barium nickel oxide BaNi<sub>4</sub>O<sub>8</sub> (R-3m)
functional: PBEsol+SOC
density of states within about 0.4 eV of the Fermi level: 0.607 states/eV per atom
largest spin moment on one atom: 1.068 μB
largest orbital moment on one atom, in size: 0.081 μB